First-principles data

BaZnVF7 in P2_1/c, #14 by r2SCAN+U => bulk modulus K 66 GPa
BaAu2Zn3 in C2/m, #12 by r²SCAN => CIE 1976 lightness 86, a* -1, CIELAB yellow-blue coordinate b* 5, C* value in CIELAB color space 5